Relaxed structures from a DFT study of these cases:
- an O vacancy with added H near the interface of HfO2 on Ge(001)
- an O vacancy near the interface of HfO2 on Ge(001)

They can include metastable forms and reference structures, such as a clean host or a free molecule. Learned potentials proposed many of the starting structures, and made any amorphous part.

A periodic cell (Ge88H5Hf37O85, net moment 1 μB), relaxed in r2SCAN:
215
Lattice="11.3521 0 0 0 11.3521 0 -0.0988 -0.4446 27.7928" pbc="T T T"
Ge 11.034 8.737 0.45
Ge 0.24 2.444 0.495
Ge 5.772 7.948 0.547
Ge 2.575 0.088 0.6
Ge 5.028 3.218 0.621
Ge 3.223 4.985 0.637
Ge 8.053 5.528 0.58
Ge 8.728 11.252 0.718
Ge 9.749 7.012 1.685
Ge 7.011 9.763 1.729
Ge 4.133 1.374 1.929
Ge 1.383 4.074 1.93
Ge 1.246 9.877 1.944
Ge 6.836 4.051 2.035
Ge 4.116 6.855 1.954
Ge 10.017 1.362 2.097
Ge 11.201 5.566 3.138
Ge 8.402 8.378 3.246
Ge 5.578 11.192 3.18
Ge 2.693 8.379 3.255
Ge 2.683 2.641 3.432
Ge 8.407 2.711 3.353
Ge 5.549 5.551 3.463
Ge 11.296 11.206 3.504
Ge 1.27 6.927 4.641
Ge 6.988 1.211 4.68
Ge 9.839 4.186 4.692
Ge 4.163 9.795 4.658
Ge 9.792 9.753 4.748
Ge 4.11 4.085 4.786
Ge 7.011 6.999 4.753
Ge 1.339 1.262 4.893
Ge 5.565 2.637 6.105
Ge 2.677 5.526 6.11
Ge 8.418 5.563 6.139
Ge 11.227 8.313 6.103
Ge 5.56 8.392 6.124
Ge 8.383 11.184 6.131
Ge 11.214 2.723 6.155
Ge 2.78 11.158 6.182
Ge 9.793 1.267 7.541
Ge 6.973 4.092 7.488
Ge 4.119 6.94 7.502
Ge 1.309 9.713 7.516
Ge 4.185 1.246 7.581
Ge 1.304 4.118 7.565
Ge 9.84 6.937 7.585
Ge 6.993 9.783 7.56
Ge 8.362 2.696 8.921
Ge 5.532 5.496 8.893
Ge 2.691 8.29 8.945
Ge 11.229 11.142 8.885
Ge 2.74 2.687 8.955
Ge 11.246 5.504 8.987
Ge 8.426 8.38 8.974
Ge 5.593 11.176 8.979
Ge 1.288 1.21 10.271
Ge 9.802 4.075 10.344
Ge 6.969 6.916 10.287
Ge 4.136 9.714 10.299
Ge 6.987 1.281 10.366
Ge 4.144 4.125 10.398
Ge 1.302 6.896 10.43
Ge 9.874 9.774 10.424
Ge 2.733 11.155 11.649
Ge 11.183 2.558 11.683
Ge 8.42 5.572 11.71
Ge 5.514 8.263 11.702
Ge 8.465 -0.075 11.761
Ge 5.563 2.682 11.782
Ge 2.662 5.446 11.866
Ge 11.29 8.325 11.875
Ge 6.955 9.818 12.952
Ge 4.032 1.273 13.11
Ge 7.154 4.013 13.11
Ge 1.187 3.933 13.163
Ge 4.106 6.894 13.243
Ge 1.396 9.805 13.208
Ge 9.881 1.207 13.334
Ge 9.868 6.879 13.28
Ge 5.469 -0.217 14.316
Ge 1.994 1.923 14.328
Ge 5.843 5.601 14.339
Ge 8.186 8.317 14.396
Ge 9.009 3.18 14.527
Ge 10.756 4.94 14.46
Ge 3.119 8.713 14.593
Ge 0.271 0.045 14.68
O 6.809 7.139 14.689
O 4.372 9.962 15.19
H 6.277 0.494 15.418
H 11.237 5.183 15.884
O 2.375 2.359 16.054
O 5.924 5.242 16.095
O 8.067 8.782 16.135
O 8.604 2.976 16.24
H 2.438 3.328 16.185
O 2.629 8.35 16.23
O 11.208 10.718 16.254
O 3.127 5.247 16.372
O 8.621 5.929 16.719
Hf 6.77 7.115 16.831
O 0.254 7.641 16.92
O 5.117 8.036 17.195
O 2.376 10.716 17.312
O 4.52 0.735 17.44
O 5.897 3.047 17.448
Hf 2.092 6.667 17.413
Hf 7.681 4.217 17.528
Hf 4.315 9.855 17.451
O 8.454 0.467 17.651
Hf 4.394 4.513 17.748
Hf 0.712 9.5 17.732
O 6.301 10.41 17.7
Hf 2.657 1.243 18.02
Hf 6.454 1.171 18.04
Hf 8.301 9.802 17.988
O 0.544 5.495 18.055
Hf 10.094 6.799 18.123
O 2.701 3.33 18.239
O 10.101 8.952 18.32
O 6.144 5.632 18.418
O 7.814 7.775 18.525
O 0.59 1.551 18.627
Hf 9.798 1.582 18.761
O 3.444 5.945 18.834
O 2.062 8.21 18.818
O 10.376 3.562 18.892
O 7.987 2.674 18.98
O 8.545 5.294 19.067
Hf 0.984 3.83 19.192
O 4.17 9.876 19.501
O 1.148 10.338 19.639
O 10.156 -0.135 19.743
O 5.868 0.917 19.906
O 7.694 10.199 19.948
O 3.05 1.13 19.961
O 4.55 3.778 19.985
Hf 7.01 6.553 19.99
O 10.442 6.784 20.055
Hf 9.136 4.029 20.564
O 6.059 8.214 20.574
Hf 2.506 9.12 20.645
Hf 0.723 0.678 20.708
O 1.517 5.14 20.675
Hf 5.763 10.289 20.735
Hf 3.525 5.439 20.802
O 9.964 2.012 20.868
O 1.163 2.679 20.924
Hf 4.567 2.086 21.031
Hf 9.157 10.368 21.297
O 8.023 5.59 21.426
O 3.372 7.353 21.372
O 5.494 5.85 21.492
O 10.587 4.611 21.796
Hf 10.839 6.805 21.981
O 0.842 8.407 21.986
O 9.375 8.509 22.008
O 4.153 9.615 22.023
O 1.932 10.892 22.014
O 8.072 3.188 22.155
O 10.808 -0.153 22.281
O 5.402 0.394 22.331
Hf 5.138 7.795 22.407
O 8.191 0.315 22.465
Hf 1.079 3.98 22.515
O 3.268 1.824 22.562
O 3.105 4.441 22.556
O 5.4 3.213 22.693
O 6.769 9.377 22.718
Hf 6.787 4.649 22.788
Hf 9.525 1.919 22.896
Hf 3.565 -0.054 23.334
O 0.194 2.202 23.385
O 0.844 5.898 23.376
O 6.729 6.834 23.443
Hf 0.606 9.858 23.39
O 9.527 6.477 23.554
Hf 8.312 8.183 23.812
Hf 6.693 -0.161 23.955
Hf 3.815 3.278 24.057
O 4.551 7.565 24.331
O 2.415 9.825 24.253
O 10.337 9.059 24.431
O 9.385 3.408 24.492
O 1.786 3.729 24.608
O 9.36 0.916 24.698
O 7.226 4.729 24.736
O 4.931 10.507 24.687
O 2.974 1.415 24.951
O 6.817 1.607 24.983
O 4.687 4.828 24.991
O 7.969 9.914 24.974
O 0.318 -0.136 25.065
Hf 1.004 1.782 25.209
Hf 9.22 5.392 25.204
Hf 1.425 5.755 25.369
Hf 5.958 6.347 25.363
O 8.058 7.069 25.606
Hf 3.581 8.874 25.609
Hf 9.792 10.569 25.647
O 2.126 7.547 25.764
Hf 8.411 2.295 25.88
O 10.978 5.683 26.075
O 10.916 2.354 26.645
O 5.134 7.854 26.705
O 2.437 4.902 26.897
H 0.24 7.93 26.923
H 5.409 2.37 27.011
O 8.536 4.123 26.992
O 8.539 0.502 27.063
O 3.259 10.021 27.206
O 1.417 0.893 27.572
O 6.574 6.041 27.628
O 9.852 9.7 27.61

A periodic cell (Ge88H5Hf37O85, net moment 1 μB), relaxed in r2SCAN:
215
Lattice="11.3521 0 0 0 11.3521 0 -0.0988 -0.4446 27.7928" pbc="T T T"
Ge 0.278 2.428 0.482
Ge 5.803 7.933 0.525
Ge 11.057 8.735 0.463
Ge 2.601 0.056 0.61
Ge 5.06 3.208 0.641
Ge 3.239 4.972 0.636
Ge 8.086 5.502 0.556
Ge 8.752 11.249 0.704
Ge 9.773 6.996 1.689
Ge 7.035 9.759 1.725
Ge 4.158 1.36 1.936
Ge 1.406 4.064 1.94
Ge 4.141 6.856 1.945
Ge 6.87 4.055 2.047
Ge 1.264 9.873 1.971
Ge 10.04 1.364 2.088
Ge 11.241 5.575 3.161
Ge 5.618 11.199 3.198
Ge 2.728 8.382 3.272
Ge 8.437 8.385 3.253
Ge 2.729 2.652 3.444
Ge 8.442 2.715 3.366
Ge 5.578 5.561 3.468
Ge 11.319 11.223 3.522
Ge 7.023 1.224 4.703
Ge 9.869 4.195 4.713
Ge 1.308 6.939 4.669
Ge 4.196 9.809 4.678
Ge 4.152 4.099 4.816
Ge 7.04 7.014 4.761
Ge 9.82 9.763 4.772
Ge 1.376 1.287 4.901
Ge 5.624 2.664 6.148
Ge 2.717 5.547 6.148
Ge 11.274 8.34 6.136
Ge 5.601 8.413 6.147
Ge 11.271 2.759 6.183
Ge 8.463 5.597 6.161
Ge 2.827 11.2 6.202
Ge 8.416 11.204 6.165
Ge 7.038 4.132 7.531
Ge 4.157 6.973 7.534
Ge 1.355 9.766 7.537
Ge 4.235 1.276 7.624
Ge 9.843 1.301 7.553
Ge 1.341 4.156 7.622
Ge 9.886 6.965 7.624
Ge 7.02 9.803 7.598
Ge 5.586 5.543 8.929
Ge 11.283 11.201 8.923
Ge 2.802 2.733 9.001
Ge 8.472 2.759 8.965
Ge 2.748 8.367 8.972
Ge 8.48 8.424 9.012
Ge 5.626 11.192 9.039
Ge 11.281 5.545 9.063
Ge 1.345 1.262 10.317
Ge 7.082 1.315 10.345
Ge 7.021 6.964 10.322
Ge 4.204 4.177 10.442
Ge 1.34 7.002 10.448
Ge 4.169 9.744 10.406
Ge 9.876 4.112 10.482
Ge 9.924 9.834 10.462
Ge 2.715 -0.161 11.739
Ge 8.55 0.015 11.805
Ge -0.007 2.612 11.825
Ge 5.679 2.701 11.758
Ge 8.422 5.626 11.791
Ge 5.615 8.315 11.786
Ge 2.761 5.619 11.868
Ge -0.034 8.4 11.944
Ge 7.043 9.915 12.995
Ge 4.12 1.312 13.056
Ge 1.324 4.139 13.211
Ge 7.143 4.07 13.175
Ge 4.267 6.92 13.345
Ge 9.843 6.973 13.322
Ge 1.397 9.87 13.349
Ge 9.964 1.276 13.415
Ge 5.516 -0.154 14.347
Ge 9.055 3.269 14.541
Ge 10.795 5.05 14.466
Ge 5.398 5.077 14.498
Ge 8.159 8.382 14.466
Ge 2.9 2.791 14.565
Ge 3.181 8.732 14.613
O 6.751 7.314 14.688
Ge 0.156 0.006 14.911
O 4.384 3.665 15.1
O 4.411 10.015 15.192
H 1.181 1.14 15.287
H 6.292 0.575 15.456
H 11.246 5.275 15.899
O 6.008 5.277 16.161
O 8.147 8.869 16.201
O 8.696 3.062 16.267
O 3.215 5.651 16.288
O 2.677 8.446 16.253
O 10.914 10.669 16.422
O 8.573 5.979 16.681
Hf 6.748 7.199 16.742
O 0.192 7.75 16.924
O 5.066 8.019 17.268
O 2.239 10.696 17.349
O 4.427 0.707 17.398
O 5.867 3.028 17.446
Hf 2.003 6.786 17.397
Hf 4.248 9.816 17.438
Hf 7.594 4.242 17.479
Hf 4.283 4.485 17.513
O 8.315 0.551 17.56
O 2.577 3.18 17.75
O 6.249 10.389 17.745
O 0.436 5.545 17.942
Hf 0.551 9.551 17.878
Hf 6.358 1.145 18.013
Hf 2.592 1.161 18.108
Hf 9.987 6.776 18.113
Hf 8.333 9.89 18.07
O 5.936 5.582 18.48
O 7.746 7.782 18.503
O 10.032 8.817 18.525
O 0.558 1.445 18.649
Hf 9.769 1.606 18.677
O 3.012 5.568 18.796
O 2.009 8.236 18.847
O 10.505 3.586 18.941
O 8.039 2.737 18.989
O 8.46 5.291 18.982
Hf 1.104 3.996 19.081
O 9.848 -0.244 19.453
O 4.08 9.895 19.498
O 1.011 10.347 19.773
O 5.8 0.915 19.901
O 4.32 3.675 19.935
Hf 6.916 6.541 19.911
O 2.961 1.057 20.02
O 7.583 10.144 19.992
O 10.328 6.515 20.074
Hf 9.172 4.084 20.486
O 5.968 8.185 20.556
Hf 2.462 9.125 20.675
Hf 5.685 10.262 20.71
Hf 0.785 0.798 20.775
O 10.05 1.895 20.804
O 1.251 2.798 20.813
O 1.381 5.26 20.758
Hf 3.462 5.399 20.792
Hf 4.535 2.071 21.049
Hf 9.154 10.339 21.216
O 7.959 5.564 21.343
O 3.356 7.336 21.281
O 5.424 5.789 21.48
O 10.52 4.501 21.921
Hf 10.872 6.724 21.947
O 0.836 8.361 21.976
O 9.373 8.491 21.955
O 4.112 9.574 22.042
O 8.086 3.157 22.06
O 1.925 10.895 22.066
O 10.802 -0.215 22.188
O 5.369 0.353 22.334
O 8.196 0.274 22.436
Hf 5.106 7.747 22.384
Hf 1.044 3.966 22.498
O 3.083 4.438 22.547
O 3.232 1.8 22.57
O 5.379 3.184 22.662
Hf 6.791 4.613 22.723
O 6.731 9.316 22.727
Hf 9.517 1.893 22.817
O 0.238 2.1 23.259
Hf 3.549 -0.088 23.367
O 0.836 5.874 23.411
O 6.713 6.783 23.4
Hf 0.585 9.825 23.364
O 9.523 6.456 23.498
Hf 8.304 8.16 23.751
Hf 6.682 -0.212 23.918
Hf 3.789 3.264 24.044
O 4.534 7.512 24.323
O 2.398 9.76 24.259
O 10.319 9.029 24.406
O 9.42 3.373 24.452
O 1.748 3.689 24.587
O 9.398 0.903 24.659
O 7.239 4.679 24.681
O 4.923 10.47 24.699
O 6.833 1.565 24.938
O 7.97 9.887 24.946
O 0.317 -0.179 25.04
O 2.95 1.389 24.956
O 4.688 4.776 24.999
Hf 0.976 1.747 25.148
Hf 9.224 5.366 25.144
Hf 5.968 6.307 25.324
Hf 1.405 5.717 25.384
O 8.049 7.03 25.554
Hf 3.578 8.827 25.609
Hf 9.781 10.543 25.618
Hf 8.417 2.271 25.826
O 2.139 7.487 25.814
O 10.952 5.669 26.078
O 10.958 2.331 26.631
O 5.164 7.822 26.683
O 2.429 4.813 26.891
H 0.28 7.921 26.946
O 8.555 0.484 27.04
H 5.45 2.362 27.033
O 8.536 4.096 26.959
O 3.274 9.973 27.223
O 1.432 0.846 27.59
O 6.608 6.024 27.625
O 9.867 9.683 27.605

A periodic cell (Ge88H5Hf37O85, charge -1), relaxed in r2SCAN:
215
Lattice="11.3521 0 0 0 11.3521 0 -0.0988 -0.4446 27.7928" pbc="T T T"
Ge 11.086 8.763 0.449
Ge 0.314 2.45 0.472
Ge 8.137 5.51 0.528
Ge 5.85 7.944 0.512
Ge 2.642 0.08 0.586
Ge 5.105 3.228 0.647
Ge 3.29 4.988 0.675
Ge 8.777 11.276 0.681
Ge 9.814 7.014 1.672
Ge 7.071 9.78 1.716
Ge 4.196 1.378 1.931
Ge 1.442 4.078 1.949
Ge 6.918 4.083 2.04
Ge 4.192 6.885 1.95
Ge 1.297 9.904 1.953
Ge 10.074 1.383 2.07
Ge 11.279 5.601 3.16
Ge 8.479 8.407 3.243
Ge 5.656 11.22 3.197
Ge 2.767 8.415 3.262
Ge 2.77 2.669 3.45
Ge 8.485 2.741 3.358
Ge 5.626 5.587 3.468
Ge 0.001 11.248 3.51
Ge 7.064 1.253 4.698
Ge 9.906 4.222 4.711
Ge 1.347 6.972 4.664
Ge 4.229 9.837 4.678
Ge 4.193 4.131 4.818
Ge 7.081 7.042 4.757
Ge 9.857 9.791 4.768
Ge 1.408 1.307 4.895
Ge 5.666 2.695 6.149
Ge 5.638 8.439 6.142
Ge 11.314 8.373 6.136
Ge 11.31 2.783 6.176
Ge 2.753 5.584 6.151
Ge 8.5 5.628 6.158
Ge 2.856 11.227 6.202
Ge 8.454 11.234 6.165
Ge 7.081 4.166 7.538
Ge 4.19 7.018 7.544
Ge 4.262 1.311 7.615
Ge 9.892 1.328 7.556
Ge 1.374 4.183 7.617
Ge 9.92 6.997 7.619
Ge 1.386 9.802 7.551
Ge 7.051 9.831 7.593
Ge 5.614 5.576 8.932
Ge -0.031 -0.117 8.953
Ge 5.639 -0.135 9.025
Ge 2.83 2.761 9.004
Ge 8.528 2.791 8.965
Ge 2.786 8.419 8.995
Ge 8.52 8.463 9.008
Ge 11.306 5.566 9.055
Ge 7.12 1.326 10.297
Ge 7.05 7.012 10.306
Ge 1.386 1.305 10.354
Ge 4.228 4.207 10.443
Ge 1.363 7.028 10.429
Ge 4.176 9.828 10.449
Ge 9.93 4.133 10.505
Ge 9.944 9.868 10.486
Ge 5.734 2.708 11.708
Ge 8.584 0.094 11.809
Ge 8.44 5.649 11.765
Ge 5.657 8.389 11.766
Ge 2.724 -0.086 11.851
Ge 0.047 2.638 11.89
Ge 2.773 5.662 11.865
Ge 0.025 8.437 11.943
Ge 7.08 9.967 13.003
Ge 4.189 1.428 13.125
Ge 7.139 4.111 13.147
Ge 1.408 4.16 13.288
Ge 4.345 6.968 13.299
Ge 9.857 6.988 13.279
Ge 10.051 1.241 13.483
Ge 1.323 9.964 13.461
Ge 5.535 -0.125 14.384
Ge 5.243 4.969 14.396
Ge 10.79 5.054 14.441
Ge 9.041 3.254 14.502
Ge 8.235 8.441 14.455
Ge 3.371 3.259 14.554
Ge 3.199 8.763 14.556
O 6.77 7.387 14.65
Ge 10.48 10.409 14.855
O 4.397 10.057 15.218
H 6.31 0.551 15.543
H 11.185 5.339 15.877
O 5.854 5.172 16.079
O 3.297 2.735 16.244
O 8.591 3.045 16.221
O 2.707 8.461 16.218
O 8.171 8.812 16.235
H 1.882 10.643 16.268
O 3.084 5.584 16.388
O 8.48 5.93 16.637
Hf 6.685 7.112 16.637
O 10.662 10.717 16.625
O 0.088 7.923 16.991
O 2.042 10.757 17.215
O 5.047 7.984 17.265
Hf 7.475 4.175 17.45
Hf 1.916 6.916 17.392
O 4.337 0.564 17.488
O 5.754 2.982 17.499
Hf 4.224 9.75 17.471
O 8.216 0.52 17.59
Hf 4.061 4.423 17.651
O 0.332 5.654 17.84
O 6.211 10.305 17.817
Hf 2.525 1.429 17.931
Hf 6.268 1.094 17.989
Hf 9.865 6.711 18.087
Hf 0.223 9.655 18.134
Hf 8.264 9.833 18.067
O 2.275 3.39 18.288
O 5.837 5.534 18.433
O 7.645 7.728 18.446
O 0.534 1.254 18.617
Hf 9.772 1.547 18.618
O 9.903 8.623 18.801
O 10.476 3.521 18.912
O 8.371 5.269 18.92
O 2.882 5.733 18.921
O 1.937 8.335 18.854
O 8.033 2.725 18.972
O 9.902 10.927 19.229
Hf 0.881 4.374 19.314
O 4.048 9.895 19.516
Hf 6.816 6.506 19.846
O 5.774 0.914 19.895
O 2.932 1.174 19.883
O 1.019 10.367 19.88
O 4.325 3.749 19.963
O 7.61 10.162 20.026
O 10.339 6.143 20.058
Hf 9.117 4.076 20.427
O 5.948 8.182 20.526
O 10.057 1.707 20.718
Hf 2.486 9.141 20.701
Hf 5.705 10.263 20.696
Hf 0.916 0.895 20.754
O 1.228 2.923 20.839
Hf 3.443 5.439 20.873
Hf 4.508 2.089 21
O 1.313 5.486 21.023
Hf 9.274 10.321 21.126
O 7.893 5.531 21.277
O 3.364 7.368 21.346
O 5.393 5.799 21.501
O 10.49 4.304 21.925
Hf 10.948 6.654 21.918
O 9.401 8.481 21.888
O 8.084 3.113 22.032
O 0.831 8.331 21.99
O 4.16 9.588 22.049
O 1.992 10.892 22.061
O 10.873 -0.225 22.172
O 5.401 0.37 22.319
O 8.27 0.216 22.399
Hf 5.151 7.764 22.397
O 3.222 1.796 22.529
O 5.368 3.187 22.635
Hf 1.021 3.936 22.613
O 3.056 4.443 22.604
Hf 6.803 4.588 22.708
O 6.74 9.289 22.714
Hf 9.566 1.875 22.763
O 0.288 2.048 23.289
Hf 3.597 -0.088 23.363
O 9.536 6.428 23.421
O 6.748 6.762 23.383
Hf 0.613 9.83 23.355
O 0.728 5.804 23.523
Hf 8.345 8.155 23.691
Hf 6.733 -0.213 23.873
Hf 3.822 3.254 24.045
O 2.437 9.761 24.25
O 4.569 7.491 24.326
O 9.472 3.368 24.424
O 10.333 9.026 24.368
O 9.412 0.898 24.619
O 1.773 3.662 24.662
O 7.292 4.658 24.661
O 4.975 10.455 24.681
O 3.015 1.376 24.941
O 6.853 1.57 24.889
O 7.988 9.867 24.918
O 4.746 4.751 24.991
O 0.339 -0.206 25.056
Hf 9.278 5.362 25.1
Hf 1.032 1.704 25.189
Hf 6.021 6.299 25.314
Hf 1.405 5.706 25.461
O 8.101 7.019 25.508
Hf 3.616 8.823 25.595
Hf 9.783 10.539 25.589
Hf 8.435 2.284 25.779
O 2.164 7.484 25.796
O 10.946 5.681 26.149
O 10.988 2.337 26.619
O 5.205 7.823 26.669
O 8.564 4.091 26.932
O 2.476 4.847 26.933
H 0.315 7.967 26.93
O 8.572 0.496 27.004
H 5.476 2.394 27.028
O 3.305 9.983 27.201
O 1.49 0.889 27.55
O 6.658 6.037 27.599
O 9.886 9.701 27.583

A periodic cell (Ge88H5Hf37O85, charge +1), relaxed in r2SCAN:
215
Lattice="11.3521 0 0 0 11.3521 0 -0.0988 -0.4446 27.7928" pbc="T T T"
Ge 0.257 2.439 0.497
Ge 5.777 7.947 0.542
Ge 11.046 8.736 0.468
Ge 2.585 0.074 0.612
Ge 5.041 3.221 0.636
Ge 3.22 4.989 0.628
Ge 8.058 5.521 0.582
Ge 8.735 11.247 0.733
Ge 9.76 7.004 1.696
Ge 7.017 9.761 1.737
Ge 4.146 1.37 1.933
Ge 1.393 4.076 1.939
Ge 4.121 6.861 1.953
Ge 1.254 9.881 1.967
Ge 10.03 1.367 2.1
Ge 6.849 4.056 2.053
Ge 11.228 5.581 3.159
Ge 5.602 11.207 3.196
Ge 2.713 8.39 3.269
Ge 8.423 8.388 3.256
Ge 2.718 2.661 3.438
Ge 8.428 2.72 3.364
Ge 5.562 5.565 3.468
Ge 11.312 11.224 3.523
Ge 7.012 1.226 4.695
Ge 9.859 4.197 4.707
Ge 1.297 6.944 4.661
Ge 4.185 9.811 4.672
Ge 4.143 4.1 4.808
Ge 7.03 7.011 4.758
Ge 9.812 9.765 4.763
Ge 1.37 1.289 4.894
Ge 5.615 2.666 6.134
Ge 2.71 5.549 6.128
Ge 11.262 8.341 6.124
Ge 5.593 8.415 6.137
Ge 8.408 11.203 6.147
Ge 11.262 2.758 6.17
Ge 8.453 5.595 6.154
Ge 2.821 11.201 6.194
Ge 9.836 1.293 7.534
Ge 7.03 4.124 7.519
Ge 4.152 6.966 7.514
Ge 1.343 9.764 7.521
Ge 4.233 1.277 7.606
Ge 1.341 4.156 7.595
Ge 9.876 6.966 7.606
Ge 7.02 9.802 7.579
Ge 8.466 2.745 8.943
Ge 5.585 5.543 8.912
Ge 2.741 8.356 8.941
Ge 11.27 11.194 8.91
Ge 2.797 2.732 8.974
Ge 11.282 5.544 9.026
Ge 8.474 8.423 8.995
Ge 5.632 11.195 9.011
Ge 1.342 1.262 10.287
Ge 7.092 1.295 10.335
Ge 7.024 6.958 10.304
Ge 4.175 9.734 10.347
Ge 9.885 4.104 10.428
Ge 4.204 4.165 10.413
Ge 1.327 7 10.418
Ge 9.918 9.822 10.451
Ge 5.701 2.71 11.729
Ge 8.453 5.612 11.74
Ge 5.596 8.314 11.743
Ge 2.702 11.153 11.671
Ge 8.549 -0.013 11.812
Ge -0.032 2.595 11.79
Ge 2.766 5.623 11.83
Ge -0.032 8.395 11.933
Ge 4.173 1.211 12.964
Ge 7.03 9.872 12.986
Ge 7.177 4.079 13.129
Ge 1.205 4.217 13.154
Ge 4.238 6.943 13.303
Ge 9.845 6.953 13.299
Ge 1.414 9.867 13.312
Ge 9.967 1.27 13.404
Ge 3.03 2.961 14.158
Ge 5.527 -0.197 14.359
Ge 5.522 5.225 14.433
Ge 8.118 8.291 14.425
Ge 9.025 3.237 14.539
Ge 10.726 5.054 14.537
Ge 3.163 8.727 14.607
O 4.487 3.693 14.731
O 6.752 7.171 14.685
Ge 0.218 0.028 14.848
H 1.232 1.172 15.215
O 4.399 10 15.192
H 6.259 0.601 15.444
H 11.289 5.259 15.933
O 8.625 3.005 16.242
O 5.972 5.229 16.154
O 2.652 8.39 16.234
O 8.095 8.796 16.151
O 3.189 5.485 16.288
O 11.019 10.628 16.329
O 8.607 5.929 16.709
Hf 6.748 7.112 16.773
O 0.214 7.67 16.942
O 5.092 8.008 17.23
O 2.3 10.688 17.294
O 4.465 0.708 17.432
O 5.876 3.009 17.445
Hf 2.054 6.706 17.4
Hf 4.273 9.808 17.45
Hf 7.628 4.215 17.526
Hf 4.318 4.47 17.597
O 8.414 0.47 17.67
O 6.267 10.394 17.679
O 2.62 3.148 17.793
Hf 0.634 9.502 17.799
Hf 6.41 1.147 18.045
O 0.508 5.471 17.983
Hf 8.277 9.795 17.99
Hf 10.043 6.784 18.137
Hf 2.633 1.124 18.152
O 6.054 5.58 18.449
O 10.056 8.915 18.425
O 7.777 7.759 18.507
O 0.565 1.522 18.617
Hf 9.776 1.585 18.771
O 3.257 5.745 18.79
O 2.051 8.219 18.825
O 10.424 3.566 18.928
O 7.993 2.693 18.986
O 8.513 5.285 19.042
Hf 1.035 3.814 19.075
O 4.136 9.882 19.5
O 10.118 -0.139 19.748
O 1.13 10.361 19.672
O 5.834 0.906 19.915
O 4.363 3.685 19.915
O 7.648 10.187 19.949
O 3.021 1.067 20.042
Hf 6.959 6.536 19.954
O 10.417 6.685 20.068
Hf 9.148 4.053 20.555
O 1.467 5.099 20.645
O 6.016 8.197 20.571
Hf 2.477 9.115 20.666
Hf 5.729 10.272 20.742
Hf 0.662 0.688 20.761
Hf 3.482 5.394 20.779
O 9.966 2.005 20.876
O 1.163 2.679 20.857
Hf 4.554 2.076 21.061
O 3.348 7.327 21.314
Hf 9.116 10.348 21.294
O 7.992 5.59 21.399
O 5.452 5.806 21.467
O 10.549 4.593 21.864
Hf 10.822 6.784 21.99
O 0.823 8.396 21.981
O 9.358 8.492 22.006
O 4.112 9.587 22.033
O 8.059 3.188 22.131
O 1.887 10.894 22.055
O 10.758 -0.187 22.296
O 5.365 0.369 22.343
Hf 5.097 7.758 22.387
O 8.156 0.309 22.465
Hf 1.05 3.957 22.472
O 3.078 4.435 22.544
O 3.24 1.817 22.575
O 5.376 3.21 22.675
O 6.744 9.36 22.713
Hf 6.774 4.643 22.766
Hf 9.488 1.909 22.891
O 0.183 2.16 23.332
Hf 3.53 -0.069 23.354
O 0.843 5.895 23.365
O 6.697 6.811 23.424
Hf 0.577 9.835 23.401
O 9.5 6.463 23.551
Hf 8.284 8.168 23.803
Hf 6.663 -0.186 23.956
Hf 3.778 3.274 24.054
O 4.528 7.549 24.326
O 2.387 9.799 24.27
O 10.309 9.034 24.442
O 9.371 3.386 24.496
O 1.75 3.711 24.586
O 9.349 0.906 24.706
O 7.205 4.71 24.722
O 4.902 10.488 24.697
O 2.938 1.402 24.956
O 6.797 1.588 24.98
O 4.66 4.811 24.996
O 7.946 9.899 24.973
O 0.294 -0.156 25.072
Hf 0.967 1.771 25.18
Hf 9.198 5.376 25.196
Hf 5.938 6.329 25.349
Hf 1.403 5.737 25.355
O 8.026 7.051 25.595
Hf 3.564 8.852 25.613
Hf 9.768 10.55 25.65
O 2.116 7.518 25.784
Hf 8.385 2.277 25.878
O 10.957 5.677 26.064
O 10.93 2.349 26.653
O 5.131 7.836 26.702
O 2.417 4.859 26.888
H 0.259 7.922 26.945
H 5.439 2.37 27.031
O 8.52 4.112 26.992
O 8.528 0.487 27.076
O 3.26 9.992 27.228
O 1.421 0.872 27.597
O 6.579 6.037 27.645
O 9.85 9.686 27.627
